Calculated properties

Compound  Symmetry  Case  Functional  Remark  CBM effective mass [m_0]
KNaZn₃O₄ (potassium sodium zinc oxide)  Cm  -  PBEsol  -  0.25
FeNb₂S₆ (iron niobium sulfide)  Cm  -  r2SCAN+rVV10  doubtful  0.53
Zn₃SeTe₂  I-4m2  -  PBEsol  -  0.08
Sr2Nb2O7  Cmc21  -3% uniaxial strain along [100], other dimensions held  PBEsol  -  1.06
BaAl2In2O7  P63/m  at 4.5 GPa  rev-vdW-DF2  -  0.36
C₄H₁₂Cl₂PtS₂  P2₁/c  1 GPa  vdW-DF-C09  -  1.36
LuSiO  R-3m  +1.12% shear deformation between [11-20] and [1-100]  PBEsol  doubtful  0.27
hexagonal BaF₂  -  16 GPa  HSE06  -  0.52
MgB₂GeO₆  R-3  +1.5% shear deformation between [1-100] and [0001]  TPSS  doubtful  1.07
scheelite-type LuVO4  I41/a  -1.2% biaxial strain in the (110) plane  PBEsol  -  2.10
Sb2WO6  C2/m  -  PBEsol  -  0.93
Mg₂AlSbN₄  Pmn2₁  +1.5% strain applied along the [001] axis  r²SCAN  -  0.25